Simulation summary

reaction RhCp(CO)2* → Rh(CO)2* + (Cp)* on Rh(211) precovered with 7.3 CO per nm², surface cell area 1.78 nm² | RPBE//rev-vdW-DF2 (remark: the barrier may be too high, as the path starts above the reactants' lowest state) | activation barrier from the adsorbed reactant: 1.07 eV | energy of the transition state relative to the gas-phase reactant: 0.89 eV
Cp(ads) → cyclo[CCHCHCHCH](ads) + H(ads) on Ti5Si3(0001) (Si/Ti termination) | rev-vdW-DF2 (remark: this method missed its lab check; the program warned about an electronic state) | activation barrier from the adsorbed reactant: 0.76 eV
the reaction N2H4* → 2 NH2* on Mo(321) precovered with 7.2 Cl per nm², 1.11 nm² cell | optB88-vdW//rev-vdW-DF2 (remark: the same calculation in rev-vdW-DF2 missed its lab check on clean surfaces' barriers) | activation barrier from the adsorbed reactant: 0.55 eV | reverse activation barrier from the separately adsorbed products: 3.20 eV | energy of the transition state less that on the clean surface, both relative to the gas: 0.47 eV
the reaction MoOCl3* → MoOCl2* + Cl* on Si-terminated Mo5Si3(110) | RPBE//rev-vdW-DF2 (remark: a bond is so stretched that an adsorbate may be little more than its pieces; the barrier may be too low, as DFT didn't follow the whole path) | activation barrier from the adsorbed reactant: 0.16 eV